DFT results

compound	symmetry	case	method	volume [Å³ per atom]
Nb₅B₆	No. 65	-	PET-OMAD-S (machine-learned potential)	10.6
Sn3Ge3Si2	R3m	-	PET-MAD-S 1.6 (machine-learned potential)	26.5
C4H7I2NSe2	Cc	-	HSE06	18.3
B₂Al₃AsSb₄	No. 8	-	r2SCAN	23.5
AuNaCaGeS₄	No. 5	-	PET-OMAD-S+D3(BJ) (machine-learned potential)	21.5
Zr₆CAs	No. 148	-	MS-B86bl	20.2
MnLaSiN	No. 129	uniaxial [001] strain of -3.6%	BEEF-vdW	15.6
Zr₇HfC₄P	No. 160	-	PBEsol	16.8
TiGe	No. 194	-	TPSS	20.9
RuGa2	Fddd	-	MS1	13.9
Ba3AsClBr2	P4/mmm	-	PET-OMat-S (machine-learned potential)	41.3
ordered PbSn₀.₅Si₀.₅Sb₂	No. 82	-	r2SCAN	28.4